DFT (PBEsol) run on titanium disilicide (space group Fddd, no. 70), Re randomly substituted for Ti, defect-to-lattice-site ratio 11.9:100, corresponding to 36% of the titanium positions finished: d_min(Re–Re) = 3.11 Å, d_min(Re–Ti) = 3.11 Å, d_min(Re–Si) = 2.47 Å, d_min(Ti–Ti) = 3.07 Å, d_min(Ti–Si) = 2.50 Å, d_min(Si–Si) = 2.43 Å
HSE06 on r2SCAN geometries run on amorphous Ga-Zn oxide (Ga:Zn = 1:5), Zn atom (bonded to 4 O; 2.96 Å from the defect) at an O vacancy holding one H (charge -1; as H on metal; the missing O was bonded to 4 Zn; nearest metals Zn at 1.6 Å, Zn at 1.7 Å, Zn at 1.7 Å, Zn at 2.2 Å and Zn at 3.5 Å) (remark: such values missed their lab check; a learned potential made the glass; metals trap two of the electrons, and in HSE06 such forms are almost never as stable as charge +1) finished: ⁶⁷Zn quadrupole coupling C_Q (eQV_zz/h) = 32.4 MHz
harmonic transition-state theory on r2SCAN+rVV10//rev-vdW-DF2 run on the reaction NiCp(NO)* → Ni(Cp)* + NO* on Ni/Si-terminated NiSi(111) precovered with 5.2 CH3 per nm², 1.16 nm² cell (remark: the same calculation in rev-vdW-DF2 missed its lab check on clean surfaces' barriers; the layer rearranges into a higher form than its reference, and a lower one may exist; may be too fast, as any rise to the separated fragments isn't counted) finished: log10 γ (reaction probability per gas-phase collision with the surface, no blocking by the layer, 300 °C) = 0.0
r2SCAN+rVV10 run on β-Si3N4(0001) covered with NH2 (6.0 nm⁻²) and NH (6.0 nm⁻²), band of the Si-N stretch of NH2 bonded to Si (mixed with the motion of the slab's own bonds; rock of NH2 bonded to Si; 7 modes per cell) at the reacting site after the step N-MoF5* + N2H4 → N-MoF4(NHNH2)* + HF (earlier: MoF6 binds at N-H and loses F as HF; one surface proton had also moved), 1.5 nm² supercell (remark: such values missed their lab check in r2SCAN+rVV10; the product may have lower forms) finished: harmonic frequency ω of the band's lowest-frequency mode = 841 cm⁻¹, position of the band's highest-lying mode in the harmonic approximation = 913 cm⁻¹, harmonic frequency ω seen with the IR field perpendicular to the surface plane = 892 cm⁻¹, harmonic frequency for in-plane polarization = 874 cm⁻¹
HSE06 hybrid DFT run on c-silicon, Pt_Si-Sb_Si, charge 0, spin 1/2, about Cs symmetry, nucleus: Si with 1 Pt at 2.33 Å and 3 Si at 2.33 to 2.36 Å, 2.33 Å from the atom with the most spin (remark: the isotropic part lacks core polarization) finished: isotropic part of the ²⁹Si hyperfine tensor = -123 MHz, ²⁹Si anisotropic hyperfine parameter b (with A∥ = a + 2b) = -24.7 MHz
HSE06 on r2SCAN geometries run on rearranged form of amorphous Al2O3 with F, recoil ejection of F from the surface, kick along the outward normal to the F atom, which has 2 F-Al bonds to the surface and lies 1.58 Å below the highest atom, 1.11 nm² cell at 0 K (remark: not checked against measurements; a learned potential made the glass) finished: unrelaxed removal energy of neutral F (all atoms fixed) = 7.42 eV
PBEsol on rescaled r2SCAN geometries run on ditantalum nitride (space group P-31m, no. 162), C at a vacancy trap on the N sublattice, lowest-energy N site (remark: not checked against measurements; the lowest interstitial has a host atom off its site, which may take a high barrier to reach; in the undisturbed crystal it would dissolve less, bind to vacancies more strongly and perhaps move faster) finished: log10 of the vacancy concentration per host atom required to trap 50% of the C at 100 °C = -28.7, log10 of the vacancy concentration per host atom required to trap 50% of the C at 400 °C = -15.8, log10 of the vacancy concentration per host atom required to trap 50% of the C at 800 °C = -9.8
transition-state theory on RPBE//r2SCAN+rVV10 run on hydroxylated α-cristobalite SiO2(101) with 4.9 single silanols per nm², reaction O-CrO2Cl* + H2O → O-CrO2(OH)* + HCl (co-reactant's ligand exchange; following O-H* + CrO2Cl2 → O-CrO2Cl* + HCl; the grafted Cr is bonded to one O of the surface), surface cell area 1.63 nm² (remark: r2SCAN+rVV10 missed its lab check on barriers; this method's largest rise lies between other states) finished: base-10 logarithm of the per-site rate (s⁻¹, per free site) of barrier crossing from the gas at 1 Torr and 100 °C = -6.6, base-10 logarithm of the per-site rate (s⁻¹, per free site) of barrier crossing from the gas at 1 Torr and 200 °C = -4.7, base-10 logarithm of the per-site rate (s⁻¹, per free site) of barrier crossing from the gas at 1 Torr and 300 °C = -3.4, base-10 logarithm of the per-site rate (s⁻¹, per free site) of barrier crossing from the gas at 1 Torr and 400 °C = -2.4, log10(k/s⁻¹) from the adsorbed state at 100 °C = 0.5, log10(k/s⁻¹) from the adsorbed state at 200 °C = 3.2
r2SCAN+rVV10 on rev-vdW-DF2 geometries run on Ge(111):H (1 H per topmost Ge), ordered monolayer of the alkyne C10H18 (Ge-H* + R-C≡CH → Ge-CH=CHR*, R = octyl) (remark: not checked against measurements; a small difference, which magnifies errors) finished: ΔE_rxn per additional molecule for a coverage change from 3.61 to 4.81 nm⁻² (exothermic if negative) = -2.9 eV
transition-state theory on r2SCAN+rVV10 with RPBE's prefactor run on single Fe adatom at a close-packed step of fcc Co(100) (remark: this method missed its lab check on barriers; the prefactor is assumed, and may be tenfold off) finished: exchange-mediated step-descent rate per path, 25 °C = 31 s⁻¹, exchange-mediated step-descent rate per path, 100 °C = 5100 s⁻¹, exchange-mediated step-descent rate per path, 250 °C = 1.7e+06 s⁻¹, exchange-mediated step-descent rate per path, 400 °C = 4.2e+07 s⁻¹
PBEsol on HSE06 geometries run on 3C-silicon carbide (space group F-43m, no. 216), C_Si-H_i, 3C polytype, charge 0, spin 1/2, about C3v symmetry, nucleus: C with 4 Si at 1.88 to 1.89 Å, 5.07 Å from the atom with the most spin finished: ¹³C isotropic hyperfine parameter a_iso = 13.0 MHz, dipolar ¹³C hyperfine coupling constant T (A∥ = a_iso + 2T) = 0.18 MHz, N↑ − N↓ in the atom's Voronoi cell = 0.003 electrons
r2SCAN on r2SCAN+rVV10 geometries run on MoS2 (2H polytype, P63/mmc) containing 7.7×10²⁰ Fe atoms per cm³ on 4.17% of its Mo lattice sites, bulk layered crystal, periodic neutral dopants, undoped r2SCAN+rVV10 lattice, site symmetry mm2, no SOC (remark: not checked against measurements; another form is close in energy, and other methods may prefer it) finished: calculated average majority-spin Fe d-level energy in the gap above the valence-band edge = 0.70 eV, calculated low-energy edge of the majority-spin iron d level in the forbidden gap, referenced to the valence band top = 0.54 eV, calculated E_top of the majority-spin Fe d gap level − E_VBM = 0.84 eV, electron filling of the spin-majority Fe d-derived gap level = 0.0 %, share on Fe of the majority-spin Fe d level in the gap = 45 %
r2SCAN on HSE06 geometries run on bixbyite indium oxide, vanadium incorporated on the indium sublattice, charge 0, spin 1, on the In site with 6 O at a mean 2.19 Å, about C2 symmetry, nucleus: V with 6 O at 2.02 to 2.15 Å, part of the defect and with the most spin finished: N↑ − N↓ in the atom's Voronoi cell = 1.867 electrons
r2SCAN+rVV10 run on bare (111)-oriented copper surface, surface Cu atom (bonded to 9 Cu, and to O of the adsorbate; level with the adsorbate-free surface's top heavy atom; one of 5 alike) beside reacted HNO3 (split into NO2 (on Cu) and OH (on Cu)), surface coverage 1.14 nm⁻² (remark: other products may be lower) finished: lower end of the Cu–Cu bond-length range = 2.47 Å, maximum bond distance r_max(Cu–Cu) = 2.64 Å, Cu–O bond length to the adsorbate = 2.00 Å
rev-vdW-DF2 run on adsorbate-free NiAl(110), ordered monolayer of the thiol C4H10S (R-SH → RS* + ½ H2, R = butyl), 4.33 molecules/nm², 1 per cell (remark: this kind of calculation missed its lab check; such tilts were far too large) finished: tilt angle of the tails relative to the surface normal = 51 deg
harmonic transition-state theory on r2SCAN+rVV10//rev-vdW-DF2 run on the reaction N2H4* → 2 NH2* on Mo(110) precovered with 4.5 N(CH3)2 per nm², 1.12 nm² cell (remark: the same calculation in rev-vdW-DF2 missed its lab check on clean surfaces' barriers; the layer rearranges into a higher form than its reference, and a lower one may exist; the barrier may be too high, as the path starts above the reactants' lowest state) finished: log10 of the rate constant of the forward reaction in s⁻¹ at 200 °C = 3.5, log10 of the rate constant of the forward reaction in s⁻¹ at 300 °C = 5.1, log10 of the rate constant of the forward reaction in s⁻¹ at 400 °C = 6.2, log10 of the reverse rate constant in s⁻¹ at 300 °C, per site at unit coverages = -21.9
r2SCAN meta-GGA run on In-Ga-Zn oxide (amorphous, 1:2:1 metal atomic ratio), hydroxyl's O at interstitial H (charge -1; with two electrons trapped on metals) (remark: such values missed their lab check; a learned potential made the glass; some sites may ionize in a larger cell; most sites include a lasting rearrangement of the glass; most sites are probably less stable than at charge +1) finished: mean absolute ¹⁷O NQCC (C_Q) of 33 oxygen sites = 5.86 MHz, ¹⁷O C_Q magnitude (min of 33 sites) = 3.66 MHz, largest absolute ¹⁷O quadrupole coupling constant C_Q among 33 sites = 8.15 MHz, ¹⁷O NQCC (C_Q) magnitude scatter (1σ, N = 33 sites) = 1.07 MHz, ¹⁷O NQCC magnitude abs(C_Q), averaged over the 4 sites where it is bonded to 2 Ga = 7.15 MHz, mean magnitude of the ¹⁷O quadrupolar coupling constant C_Q over the 5 sites coordinated by 1 Ga and 1 Zn = 6.51 MHz
HISS run on As-vacancy defect close to the Al2O3-on-GaAs(001) interface (GaAs termination: Ga), 1.7 Å into the GaAs from interface 1, the upper cation-terminated (001) face of GaAs against Al2O3, site bonded to 4 Ga (remark: one site in one model; shallow levels aren't counted; the defect moves or rebonds away from this site; includes a wider rearrangement of the stack; a lower state of another sort isn't counted) finished: charge state with minimum formation energy at the GaAs VBM = 1 e, favored charge state under n-type-limit conditions, EF = EC of GaAs = -3 e
r2SCAN meta-GGA run on amorphous In-Zn oxide (In:Zn = 1:1), Zn atom (bonded to 5 O; 2.32 Å from the defect) at interstitial H (charge -1; as a hydroxyl; nearest metals In at 2.2 Å, Zn at 2.3 Å, Zn at 2.3 Å, Zn at 2.5 Å and Zn at 2.8 Å) (remark: not checked against measurements; a learned potential made the glass; it may ionize in a larger cell; metals trap two of the electrons, and in HSE06 such forms are almost never as stable as charge +1; without the cell's charged background, about 0.2 eV higher per unit of positive charge; with the core hole its sign may differ) finished: initial-state ΔBE(Zn 1s) vs. the Zn mean in the defect-free film = -0.03 eV, Zn 1s binding energy shift without final-state effects, relative to the same atom in the absence of the defect = 0.05 eV
PBEsol on r2SCAN geometries run on titanium diboride (space group P6/mmm, no. 191), zirconium diffusion by exchange with a vacancy, Ti-site substitutional–vacancy pair, vacancy also on the Ti site (remark: not checked against measurements; may not be converged with the cell's size) finished: binding energy of the solute–vacancy pair (positive values mean binding) = 0.02 eV
r2SCAN meta-GGA run on In-Ga-Zn oxide (amorphous, 5:1:6 metal atomic ratio), O atom (bonded to 2 In and 1 Zn; to 2 In and 2 Zn without the defect; 2.78 Å from the defect) at interstitial H (charge -1; as a hydroxyl; nearest metals Ga at 2.4 Å, In at 2.5 Å, Ga at 2.5 Å, Zn at 2.6 Å and Zn at 2.6 Å) (remark: not checked against measurements; a learned potential made the glass; it may ionize in a larger cell; metals trap two of the electrons, and in HSE06 such forms are almost never as stable as charge +1; includes a lasting rearrangement of the glass; without the cell's charged background, about 0.2 eV higher per unit of positive charge; with the core hole its sign may differ) finished: initial-state ΔBE(O 1s) vs. the O mean in the defect-free film = -0.07 eV, O 1s binding energy shift without final-state effects, relative to the same atom in the absence of the defect = 0.28 eV
RPBE-D3//r2SCAN+rVV10 run on WCl5 adsorbed on bare β-Ga2O3(010), coverage 0.73 per nm², intact (remark: not checked against measurements; the surface is metastable, as it has a lower form; at best metastable, as a reacted form is lower in r2SCAN+rVV10; a bond of the surface opens) finished: E_slab+ads − E_slab − E_ads,free = -3.17 eV
PBEsol (partly with r2SCAN force constants) + T-matrix and Boltzmann transport run on zinc-blende BP, copper at the boron position, defects of charge -2 at 1 × 10²⁰ cm⁻³, no scattering by free electrons or holes (remark: the same calculation in r2SCAN missed its lab check on dopants that give free carriers; from a small supercell, whose images affect the defect strongly) finished: phonon thermal conductivity at room temperature with mean free paths limited to 20 nm by boundary scattering = 25.5 W/m·K, phonon thermal conductivity at room temperature with mean free paths limited to 100 nm by boundary scattering = 54.3 W/m·K, phonon thermal conductivity at room temperature with mean free paths limited to 1000 nm by boundary scattering = 89.1 W/m·K
r2SCAN+rVV10 run on hydroxylated monoclinic ZrO2(-111), with 4.5 bridging OH per nm², C atom (bonded to 3 H and N; one of 6 alike) of intact adsorbed ZrCp(NMe2)3, coverage 0.75 per nm² (remark: partly dissociated, with a bond stretched by over 18%; a bond of the surface opens) finished: C-H bond distance = 1.09 Å, C-N bond distance = 1.47 Å, height relative to the topmost heavy atom of the surface before adsorption = 1.4 Å
r2SCAN on r2SCAN+rVV10 geometries run on MoTe2 (2H polytype, P63/mmc) containing 2.6×10²⁰ S atoms per cm³ on 1% of its Te lattice sites, layered bulk, neutral dopants in a periodic supercell, undoped r2SCAN+rVV10 lattice parameters, without SOC (remark: the same calculation in HSE06 missed its lab check) finished: calculated Δ(EC − EV) on doping for the host-like band edges = -0.002 eV
ωB97M-V//r2SCAN+rVV10 run on fluorinated bixbyite Y2O3(111), with 3.1 F per nm², reaction Y(HCOO)* + F* + HCOOH(g) → Y(HCOO)2* + HF(g) at a top Y atom (originally bonded to 3 O and 3 F), 1.94 nm² cell (remark: not checked against measurements; a state may be metastable) finished: energy change on ligand uptake = 0.13 eV
RPBE ΔSCF on r2SCAN+rVV10 geometries run on bare cubic TaN(100), distorted, Cl atom (bonded to Si, and to Ta of the surface; one of 3 alike) of intact adsorbed SiCl4, coverage 0.65 per nm² (remark: its lab check passed, but had no case like this; the thin slab distorts; the surface is metastable, as it has a lower form; partly dissociated, with a bond stretched by over 18%; the slab is probably too thin, so it may be 0.4 eV off; at best metastable, as a reacted form is lower) finished: Cl 2p3/2 binding energy (referenced to the Fermi level, calibrated to one measured line) = 199.29 eV
HSE06 hybrid DFT run on oxygen vacancy (V_O) in the vicinity of the HfO2/GaN(0001) interface, Ga-face (0001) GaN/a-HfO2 interface 1, site 3.3 Å into the HfO2, bonded to 4 Hf (remark: one site in one model; this method missed its lab check) finished: a_iso (177Hf, atom with the most spin, q = +1) = 67.7 MHz
HSE06 hybrid DFT run on Si_2Ge≡Ge• dangling bond with added Cl, near the SiO2/relaxed Si0.25Ge0.75(001) interface, z = 1.4 Å into Si0.25Ge0.75, with z = 0 at interface 1 (remark: one site in one model; shallow levels aren't counted; a lower structure may be missing) finished: thermodynamically stable charge state for all Fermi levels in the Si0.25Ge0.75 gap = 0.00 e
optB88-vdW//rev-vdW-DF2 run on the reaction AlI3* → AlI2* + I* on Al/Sc-terminated Al3Sc(111) precovered with 8.6 Cl per nm², 1.16 nm² cell (remark: the same calculation in rev-vdW-DF2 missed its lab check on clean surfaces' barriers; the saddle has no imaginary mode on a rigid slab; it binds differently on the clean surface) finished: transition-state energy relative to that on the clean surface, both referenced to the gas phase = 2.50 eV
r2SCAN meta-GGA run on copper substituting for nickel at the Σ5 (310)[001] symmetric tilt grain boundary in fluorite NiSi2, most open Ni substitutional site, solute coverage 1/0.92 nm⁻² (remark: not checked against measurements) finished: impurity segregation energy with respect to a substitutional lattice site in bulk NiSi2 (negative if bound) = -0.79 eV
PBE0-D3(BJ)//ωB97X-D3(BJ) run on gaseous V(NtBu)Cl3, name: (tert-butylimido)trichlorovanadium (remark: not checked against measurements) finished: vertical electron affinity = 2.22 eV